With r²SCAN on HSE06 geometries, we obtain for a substitutional Cu impurity at the Si site (Cu_Si) in 4H-SiC (4H polytype, charge -1, spin 1, on the hexagonal site of Si, about C3v symmetry, nucleus: C with 3 Si at 1.84 to 1.85 Å and 1 Cu at 2.02 Å, 2.02 Å from the atom with the most spin, mean of 3 alike) (remark: not fully relaxed; in a test radical the isotropic part was over 25% off the all-electron value) a ¹³C Fermi contact term a of 35.2 MHz and an anisotropic ¹³C HFC A_aniso (A∥ = A_iso + 2A_aniso) of 14.1 MHz.